Calculated properties

[r2SCAN+rVV10] amorphous SiO2 with 4.1 OH per nm², loss peak (mostly the O-H stretch of hydrogen-bonded OH bonded to Si) in the infrared difference spectrum (after less before, reacting groups only, field normal to the surface, 20 cm-1 line width) of the step O-H* + SiMe3(OMe) → O-SiMe2(OMe)* + CH4, 1.5 nm² cell (remark: such values missed their lab check in r2SCAN+rVV10; one small patch, and a learned potential made the glass; the product may have lower forms): harmonic wavenumber = 3513 cm-1